Computed values

Q: What does rev-vdW-DF2 give for La3Zn2 [Immm]?
A: The theoretical energy gap is 0.00 eV.

Q: What does r2SCAN+D3(BJ)-ATM give for fergusonite LuNbO4 [C2/c] (+0.8% uniaxial strain along [100])?
A: The theoretical energy gap is 4.13 eV.

Q: What does QSGW give for MgBeZn2O4 [I-42m]?
A: The theoretical energy gap is 5.72 eV.

Task: estimate the HSE result for Sr2H3Br [P-3m1] (using the Ba2H3Br cell parameters).
Answer: theoretical energy gap 2.85 eV